hybrid DFT (HSE06) predicts that interstitial H near the interface of SiO2 on 4H-SiC(1-100) (1.8 Å into the amorphous SiO2 from interface 2, bonded to 1 O at charge +1, bonded to 1 O at charge -1) (remark: one site in one model; shallow levels aren't counted; involves a charge that breaks a bond of the interface's own; the H stays a proton, with its electrons on the stack's own atoms) has an equilibrium charge state for E_F = E_VBM of 4H-SiC of 1 e and a stable charge state at the CBM of 4H-SiC of -1 e.